{"formula": "the reaction Co(CO)2(NO)* → Co(CO)2* + NO* on Co(0001)", "xc": "harmonic transition-state theory on optB88-vdW//rev-vdW-DF2", "remark": "the same calculation in rev-vdW-DF2 missed its lab check on barriers", "log10 of the backward rate constant in site⁻¹ s⁻¹ at 300 °C and unit coverages": 10.3}
{"formula": "dissociation of adsorbed Ni(PF₃) into adsorbed Ni and adsorbed PF₃ on the Al-terminated Ni₂Al₃(10-11) surface", "xc": "harmonic transition-state theory on r2SCAN+rVV10//rev-vdW-DF2", "remark": "the same calculation in rev-vdW-DF2 missed its lab check on barriers; an adsorbate has partly split; the barrier may be too low, as DFT didn't follow the whole path; an earlier saddle may be higher", "log10 of the backward rate constant in site⁻¹ s⁻¹ at 300 °C and unit coverages": 3.6}
{"formula": "dissociation of adsorbed SiHF₃ into adsorbed SiF₃ and H on Ir(100)", "xc": "harmonic transition-state theory on optB88-vdW//rev-vdW-DF2", "remark": "the same calculation in rev-vdW-DF2 missed its lab check on barriers; it probably has a faster way to split; no saddle was found on the path; a reactant or product has no intact minimum", "log10 of the backward rate constant in site⁻¹ s⁻¹ at 300 °C and unit coverages": -0.8}
{"formula": "CH₃CH₂I* → C₂H₅* + I* on Mo(110) already carrying 5.3 × 10¹⁴ Br adatoms/cm²", "case": "cell cross-section 1.12 nm^2", "xc": "harmonic transition-state theory on RPBE//rev-vdW-DF2", "remark": "the layer rearranges into a higher form than its reference, and a lower one may exist", "log10 of the backward rate constant in site⁻¹ s⁻¹ at 300 °C and unit coverages": 2.1}
{"formula": "reaction SiH₃Cl* → SiH₃* + Cl* on Si-terminated CoSi₂(111) precovered with 3.4 (EtCp) per nm²", "case": "cell cross-section 1.49 nm^2", "xc": "harmonic transition-state theory on rev-vdW-DF2", "remark": "this method missed its lab check on clean surfaces' barriers; the layer rearranges into a lower form than its reference; the surface itself rearranges; the layer has a lower arrangement that the search missed; no saddle, and the path may rise further", "log10 of the backward rate constant in site⁻¹ s⁻¹ at 300 °C and unit coverages": -6.6}
{"formula": "the reaction Hf(cyclo[CCHCHCHCH])CpCl2* → HfCpCl2* + cyclo[CCHCHCHCH]* on Si-terminated HfSi(210) (axes b < c < a)", "xc": "harmonic transition-state theory on RPBE//rev-vdW-DF2", "remark": "no saddle was found on the path", "log10 of the backward rate constant in site⁻¹ s⁻¹ at 300 °C and unit coverages": 0.9}
{"formula": "reaction SiH3CH3* → CH3* + SiH3* on Si-terminated tetragonal MoSi2(112) precovered with 3.6 (Cp) per nm²", "case": "cell cross-section 1.65 nm^2", "xc": "harmonic transition-state theory on r2SCAN+rVV10//rev-vdW-DF2", "remark": "the same calculation in rev-vdW-DF2 missed its lab check on clean surfaces' barriers; the layer rearranges into a higher form than its reference, and a lower one may exist; the barrier may be too high, as the path starts above the reactants' lowest state; the search may have missed a lower arrangement of the layer", "log10 of the backward rate constant in site⁻¹ s⁻¹ at 300 °C and unit coverages": -10.8}
{"formula": "the reaction Si2H6* → SiH3SiH2* + H* on Si-terminated Mo5Si3(110)", "xc": "harmonic transition-state theory on optB88-vdW//rev-vdW-DF2", "remark": "the same calculation in rev-vdW-DF2 missed its lab check on barriers; it probably has a faster way to split; no saddle, as the path falls straight to the products; a reactant or product has no intact minimum", "log10 of the backward rate constant in site⁻¹ s⁻¹ at 300 °C and unit coverages": 8.2}
{"formula": "reaction Ru(C6H6)(chd)* + O* → Ru(cyclo[CH2CHCHCHCHCH])(C6H6)* + OH* on Ru(10-11)", "case": "chd: 1,3-cyclohexadiene", "xc": "harmonic transition-state theory on RPBE//rev-vdW-DF2", "remark": "an adsorbate's ring lies on the surface, and has nearly left its metal", "log10 of the backward rate constant in site⁻¹ s⁻¹ at 300 °C and unit coverages": -22.3}
{"formula": "the reaction (Cp)* → cyclo[CCHCHCHCH]* + H* on Si-terminated PtSi(011) (axes b < a < c) precovered with 15.8 Si per nm²", "case": "1.58 nm² cell", "xc": "harmonic transition-state theory on optB88-vdW//rev-vdW-DF2", "remark": "the same calculation in rev-vdW-DF2 missed its lab check on clean surfaces' barriers; the surface itself rearranges; the layer rearranges into a lower form than its reference; an adsorbed state may be short-lived; the search may have missed a lower arrangement of the layer", "log10 of the backward rate constant in site⁻¹ s⁻¹ at 300 °C and unit coverages": -1.4}
{"formula": "the reaction Zr(CH3C(CH2)CH3)CpCl2* → ZrCpCl2* + CH3C(CH2)CH3* on Al-terminated D023-ZrAl3(110)", "xc": "harmonic transition-state theory on optB88-vdW//rev-vdW-DF2", "remark": "the same calculation in rev-vdW-DF2 missed its lab check on barriers", "log10 of the backward rate constant in site⁻¹ s⁻¹ at 300 °C and unit coverages": 2.2}
{"formula": "the reaction HfCp2N* → HfCp2* + N* on Hf/N-terminated HfN(100)", "xc": "harmonic transition-state theory on rev-vdW-DF2", "remark": "this method missed its lab check on barriers; the barrier may be far too high, as the path may not begin at the reactant's lowest pose", "log10 of the backward rate constant in site⁻¹ s⁻¹ at 300 °C and unit coverages": 9.0}
{"formula": "CH₄* → CH₃* + H* on Al/Co-terminated CoAl(110) with 7.7 CH₃/nm² preadsorbed", "case": "cell cross-section 0.91 nm^2", "xc": "harmonic transition-state theory on RPBE//rev-vdW-DF2", "remark": "the program warned about an electronic state; the barrier may be too high, as the path starts above the reactants' lowest state", "log10 of the backward rate constant in site⁻¹ s⁻¹ at 300 °C and unit coverages": 7.8}
{"formula": "reaction AlH(CH₃)₂* → AlH(CH₃)* + CH₃* on the Al/Ir termination of IrAl(110) precovered by CH₃ at 7.8 per nm²", "case": "cell cross-section 1.02 nm^2", "xc": "harmonic transition-state theory on optB88-vdW//rev-vdW-DF2", "remark": "the same calculation in rev-vdW-DF2 missed its lab check on clean surfaces' barriers; the surface itself rearranges; the layer rearranges into a higher form than its reference, and a lower one may exist; the saddle has no imaginary mode on a rigid slab", "log10 of the backward rate constant in site⁻¹ s⁻¹ at 300 °C and unit coverages": 3.6}
{"formula": "reaction Rh(MeCp)* + H* → Rh* + MeCpH* on Rh(100)", "case": "MeCpH: 1-methylcyclopentadiene", "xc": "harmonic transition-state theory on optB88-vdW//rev-vdW-DF2", "remark": "the same calculation in rev-vdW-DF2 missed its lab check on barriers; the saddle is only one stage's, and another may be higher; the barrier may be far too high, as the path may not begin at the reactant's lowest pose; DFT didn't follow the whole path", "log10 of the backward rate constant in site⁻¹ s⁻¹ at 300 °C and unit coverages": 5.9}
{"formula": "the reaction SiH3SiH2* → SiH3* + SiH2* on Si-terminated Mo3Si(110) precovered with 14.8 Si per nm²", "case": "1.35 nm² cell", "xc": "harmonic transition-state theory on r2SCAN+rVV10//rev-vdW-DF2", "remark": "the same calculation in rev-vdW-DF2 missed its lab check on clean surfaces' barriers; the surface itself rearranges; an adsorbed state may be short-lived; the layer has a lower arrangement that the search missed", "log10 of the backward rate constant in site⁻¹ s⁻¹ at 300 °C and unit coverages": 0.4}
{"formula": "dissociation of adsorbed SiH₃SiH₂SiH₂ to adsorbed SiH₃SiH₂ and SiH₂ on Sc/Si-terminated ScSi(010) (c < a < b setting)", "xc": "harmonic transition-state theory on rev-vdW-DF2", "remark": "this method missed its lab check on barriers", "log10 of the backward rate constant in site⁻¹ s⁻¹ at 300 °C and unit coverages": 3.6}
{"formula": "reaction Al(C₂H₅)₃* + Ti(CH₃)Cl₃* → Al(C₂H₅)₃Cl* + Ti(CH₃)Cl₂* on the Al-terminated Al₃Ti(110) surface", "xc": "harmonic transition-state theory on r2SCAN+rVV10//rev-vdW-DF2", "remark": "the same calculation in rev-vdW-DF2 missed its lab check on barriers; may include the slab's own magnetism; the path's real top is probably higher; only an estimate, as no saddle converged; a reactant or product has no intact minimum", "log10 of the backward rate constant in site⁻¹ s⁻¹ at 300 °C and unit coverages": 5.2}
{"formula": "splitting of surface-bound SiBr₃N(CH₃)₂ into surface-bound SiBr₂N(CH₃)₂ and one bromine adatom on the silicon/titanium-terminated (131) face of C54 TiSi₂ (a-axis shortest, c-axis longest)", "xc": "harmonic transition-state theory on optB88-vdW//rev-vdW-DF2", "remark": "the same calculation in rev-vdW-DF2 missed its lab check on barriers; a bond is so stretched that an adsorbate may be little more than its pieces; no saddle was found on the path", "log10 of the backward rate constant in site⁻¹ s⁻¹ at 300 °C and unit coverages": -10.1}
{"formula": "reaction Ti(N(CH3)2)3(NH3)(Cp)* → Ti(N(CH3)2)3(Cp)* + NH3* on N/Ti-terminated TiN(100)", "xc": "harmonic transition-state theory on r2SCAN+rVV10//rev-vdW-DF2", "remark": "the same calculation in rev-vdW-DF2 missed its lab check on barriers; only an estimate, as no saddle converged", "log10 of the backward rate constant in site⁻¹ s⁻¹ at 300 °C and unit coverages": 6.8}
{"formula": "dissociation of adsorbed SiH₃CH₃ into adsorbed SiH₂CH₃ and H on Ni/Si-terminated NiSi(010) (b < a < c setting)", "xc": "harmonic transition-state theory on RPBE//rev-vdW-DF2", "remark": "a bond is so stretched that an adsorbate may be little more than its pieces; the barrier may be too low, as DFT didn't follow the whole path", "log10 of the backward rate constant in site⁻¹ s⁻¹ at 300 °C and unit coverages": 6.1}
{"formula": "dissociation of WO₂* into WO* and O* on the Si-terminated (112) surface of tetragonal WSi₂ precovered with 16.9 Si/nm²", "case": "cell cross-section 1.24 nm^2", "xc": "harmonic transition-state theory on rev-vdW-DF2", "remark": "this method missed its lab check on clean surfaces' barriers; the surface itself rearranges; the layer rearranges into a lower form than its reference; the layer has a lower arrangement that the search missed", "log10 of the backward rate constant in site⁻¹ s⁻¹ at 300 °C and unit coverages": 3.4}
{"formula": "elementary step Si₃H₈* → SiH₃SiH₂* + SiH₃* over the Si termination of NiSi₂(111) in the presence of preadsorbed chlorine (8.7 atoms/nm²)", "case": "cell cross-section 1.15 nm^2", "xc": "harmonic transition-state theory on r2SCAN+rVV10//rev-vdW-DF2", "remark": "the same calculation in rev-vdW-DF2 missed its lab check on clean surfaces' barriers; the surface itself rearranges; the layer rearranges into a higher form than its reference, and a lower one may exist; an adsorbed state may be short-lived; no saddle, and the path may rise further", "log10 of the backward rate constant in site⁻¹ s⁻¹ at 300 °C and unit coverages": 3.7}
{"formula": "surface reaction Al(CH₃)₂Cl(ads) + RuCl₄(ads) → Al(CH₃)₂Cl₂(ads) + RuCl₃(ads) on Al/Ru-terminated RuAl(110)", "xc": "harmonic transition-state theory on r2SCAN+rVV10//rev-vdW-DF2", "remark": "the same calculation in rev-vdW-DF2 missed its lab check on barriers; a bond is so stretched that an adsorbate may be little more than its pieces; the energy of spin polarization is rev-vdW-DF2's; close to its periodic image, so may depend on the cell's size; only an estimate, as no saddle converged; the slab's lower magnetic state isn't used; further bonds break past the saddle", "log10 of the backward rate constant in site⁻¹ s⁻¹ at 300 °C and unit coverages": 5.2}
{"formula": "dissociation of adsorbed SiH₂I₂ into adsorbed SiH₂I and I on the Cl-covered, Si-terminated TaSi₂(10-12) surface (9.2 Cl nm⁻²)", "case": "cell cross-section 1.53 nm^2", "xc": "harmonic transition-state theory on RPBE//rev-vdW-DF2", "remark": "the surface itself rearranges; the layer rearranges into a higher form than its reference, and a lower one may exist; the layer has a lower arrangement that the search missed; the barrier may be too high, as the path starts above the reactants' lowest state; counts from the reactant's rearranged layer; the top may be too high, as its layer is in a higher form than the reactant's; may include a further rebuilding of the surface; the layer is metastable; DFT didn't follow the whole path", "log10 of the backward rate constant in site⁻¹ s⁻¹ at 300 °C and unit coverages": 0.6}
{"formula": "reaction SiH₂Cl₂* → SiHCl₂* + H* on Si-terminated NbSi₂(10-12) precovered with 7.8 CH₃O per nm²", "case": "cell cross-section 1.53 nm^2", "xc": "harmonic transition-state theory on RPBE//rev-vdW-DF2", "remark": "the surface itself rearranges; the saddle has no imaginary mode on a rigid slab; the layer rearranges into a higher form than its reference, and a lower one may exist", "log10 of the backward rate constant in site⁻¹ s⁻¹ at 300 °C and unit coverages": 7.0}
{"formula": "bimolecular surface reaction of WOF₄ and Si(CH₃)₃ adsorbates to WOF₃ and SiF(CH₃)₃ adsorbates on the (110) face of tungsten", "xc": "harmonic transition-state theory on rev-vdW-DF2", "remark": "this method missed its lab check on barriers; the path may rise further; only an estimate, as no saddle converged; further bonds break past the saddle", "log10 of the backward rate constant in site⁻¹ s⁻¹ at 300 °C and unit coverages": -0.7}
{"formula": "formation of SiH₃SiHSiH₃* and H* from Si₃H₈* on the Co/Si-terminated CoSi(100) slab with CO preadsorbed at a surface density of 3.4 nm⁻²", "case": "cell cross-section 1.17 nm^2", "xc": "harmonic transition-state theory on rev-vdW-DF2", "remark": "this method missed its lab check on clean surfaces' barriers; an adsorbate has partly split; the barrier may be too low, as DFT didn't follow the whole path", "log10 of the backward rate constant in site⁻¹ s⁻¹ at 300 °C and unit coverages": 4.5}
{"formula": "reaction SiH₃CH₃* → SiH₂CH₃* + H* on Si-terminated MnP-type RhSi(011) (axes b < a < c) precovered with 20.2 Rh per nm²", "case": "cell cross-section 1.58 nm^2", "xc": "harmonic transition-state theory on RPBE//rev-vdW-DF2", "remark": "the saddle has no imaginary mode on a rigid slab; the saddle is mainly another motion than the bond's breaking; further bonds break past the saddle", "log10 of the backward rate constant in site⁻¹ s⁻¹ at 300 °C and unit coverages": -4.9, "reactive sticking coefficient at 300 °C (log10)": 0.0}
{"formula": "the reaction SiH3CH3* → CH3* + SiH3* on Ru/Si-terminated CsCl-type RuSi(110) precovered with 8.2 CH3 per nm²", "case": "0.97 nm² cell", "xc": "harmonic transition-state theory on RPBE//rev-vdW-DF2", "remark": "the surface itself rearranges; the layer rearranges into a higher form than its reference, and a lower one may exist; the saddle has no imaginary mode on a rigid slab; the saddle is mainly another motion than the bond's breaking", "log10 of the backward rate constant in site⁻¹ s⁻¹ at 300 °C and unit coverages": 3.8}
{"formula": "the reaction Mo(NH3)P(PF3)3* → MoP(PF3)3* + NH3* on Mo/N-terminated β-Mo2N(001)", "xc": "harmonic transition-state theory on RPBE//rev-vdW-DF2", "remark": "the program warned about an electronic state", "log10 of the backward rate constant in site⁻¹ s⁻¹ at 300 °C and unit coverages": 0.6}
{"formula": "the reaction AlH(CH3)2* → AlH(CH3)* + CH3* on Al/Ni-terminated NiAl(110) precovered with 22.4 Ni per nm²", "case": "0.94 nm² cell", "xc": "harmonic transition-state theory on RPBE//rev-vdW-DF2", "remark": "an adsorbed state may be short-lived; the surface itself rearranges; the program warned about an electronic state; the layer rearranges into a lower form than its reference", "log10 of the backward rate constant in site⁻¹ s⁻¹ at 300 °C and unit coverages": 4.4}